LAK run on LaAg₂Ga₂ (I4/mmm, No. 139) finished: N(E) within ~0.2 eV of EF = 0.473 states/eV per atom
SG4 run on Sn₃Ti₃CoSeS (P-6, No. 174) finished: N(E) within ~0.2 eV of EF = 0.920 states/eV per atom
N12 run on Zr₃NbAl₂C₂ (P3m1, No. 156) finished: N(E) within ~0.2 eV of EF = 0.370 states/eV per atom
LDA run on ordered LaScHf₀.₅Zr₀.₅Pt₂ (C222, No. 21) finished: N(E) within ~0.2 eV of EF = 0.829 states/eV per atom
PBEsol+SOC run on RhLi₇ (Fm-3m, No. 225) finished: N(E) within ~0.2 eV of EF = 0.401 states/eV per atom
HSE06 run on In₅N₄P (R3m, No. 160), uniaxially strained by +2% along [11-20] finished: N(E) within ~0.2 eV of EF = 0.056 states/eV per atom
r²SCAN run on SrZn₂Sn₂ (P2₁/m, No. 11) finished: N(E) within ~0.2 eV of EF = 0.175 states/eV per atom
HSE06 run on YSi₂ (P6/mmm, No. 191), uniaxially strained by -1% along [0001] finished: N(E) within ~0.2 eV of EF = 0.546 states/eV per atom, mean carrier speed at the Fermi energy = 7.537 10⁵ m/s, elastic strain energy = 0.659 meV atom⁻¹, stress along the uniaxial loading direction (positive for tension) = -1.463 GPa